Simulation summary

Crystal, Symmetry, Case, Theory, Remark, Result
Ge8SiC7, P3m1, +0.8% biaxial strain in the (0001) plane, r²SCAN, -, mean density of states in a window of roughly ±0.4 eV centred on EF 0.226 states/eV per atom
AuRbTeSe2, #15, -, PBEsol, -, calculated density 6.253 g/cm³; mean NN distance 2.662 Å; length of lattice vector a 6.770 Å; lattice parameter b 12.18 Å; c-axis length 7.563 Å; conventional-cell β 104.7 °
HgZn4S2Te3, Cm, -1.5% biaxial strain in the (001) plane, r²SCAN, -, reciprocal of the direction-averaged inverse hole effective mass 0.223 m_0; strain energy Es 3.312 meV per atom; mean in-plane stress σ∥ (positive = tensile) -1.343 GPa
Mg4Pt2GaSn, P-6m2, -, r²SCAN, -, calculated density 7.530 g/cm³; mean NN distance 2.677 Å; length of lattice vector a 4.490 Å; c-axis length 8.534 Å; mean distance between the tin site and the 3 closest atoms 2.593 Å
BaTiF6, R-3m, -, SevenNet-0 (machine-learned potential), -, V/N 15.1 Å3/atom
Mg8SnSi3O16, Pm, -, revTPSS, -, me* 0.50 m_0
PdNiHf8, #123, uniaxially strained by -2% along [110], r²SCAN, -, length of lattice vector a 3.153 Å; c-axis length 20.09 Å; calculated density 13.25 g/cm³; mean NN distance 2.901 Å; shortest Hf–X distance (X in the first shell) 2.726 Å; maximum first-shell Hf–neighbour separation r_max 3.630 Å
MoHf4, #166, -, PET-OMat-S (machine-learned potential), -, elastic constant C44 34.87 GPa; νH 0.338; vL (polycrystal) 3.586 km/s; transverse elastic wave velocity in the polycrystal 1.772 km/s; elastic Debye temperature θD 215.7 K
Ti4CdMg3N8, #1, -, PBEsol, -, me* 1.10 m_0
Bi2Ca2RbCs, #99, -, vdW-DF3-opt1, -, calculated minimum direct energy gap 1.008 eV
PbCu2SrSb2, #164, -, HSE06, -, V/N 25.6 Å3/atom
Hg5Se3Te2, #44, at 2 gigapascals, Stillinger-Weber (force field), -, V/N 29.1 Å3/atom
AlAgMg2Te4, #121, -, r²SCAN, -, G_VRH 15.25 GPa; isotropic Young's modulus in the Voigt–Reuss–Hill (VRH) scheme 40.79 GPa; elastic constant C11 54.77 GPa; elastic constant C12 35.09 GPa; elastic constant C13 35.63 GPa
BiSrRaSbO6, #216, -, PET-MAD-S 1.6 (machine-learned potential), without LO-TO splitting, top zone-centre optical mode 674 1/cm
AlLiNiSc, #216, -, r²SCAN, -, B0 94 GPa
CuCaO2, #65, uniaxially strained by +1.5% along [001], r²SCAN, -, length of lattice vector a 5.385 Å; lattice parameter b 11.00 Å; c-axis length 3.196 Å; calculated density 4.757 g/cm³; mean NN distance 2.061 Å; shortest O–X distance (X in the first shell) 1.930 Å
Ti3Ni2Cu, P-3m1, -, r²SCAN, -, V/N 13.7 Å3/atom
KRbN6, #97, -, ωB97X, -, calculated E_gap 10.18 eV
GeC, P-4m2, -, r²SCAN, -, formation energy per atom 1.02 eV/atom
CaSrN4, #5, -, PBEsol, -, elastic Debye temperature θD 421.8 K
C4H4N8, #14, -, PBEsol+D3(BJ), doubtful, reciprocal of the direction-averaged inverse hole effective mass 3.709 m_0
Sn2InCuO6, #146, uniaxially strained by -4.5% along [0001], r²SCAN, -, average transverse strain 0.985 %
MgPbMo2O8, I-4, -, HSE06, -, formation energy per atom -1.98 eV/atom
BaSr2BN3, #123, -, optB88-vdW, doubtful: the gap is so narrow that the bands may be crossed or inverted, calculated minimum direct energy gap 0.184 eV